DFT results

When KAgNiF6 (F-43m, cubic) is calculated with r²SCAN, the net spin moment is 0.00 μ_B/atom.